C7H10N2O2 [P-1], P = 2 GPa by DD-r2SCANH -> computed band gap 7.7 eV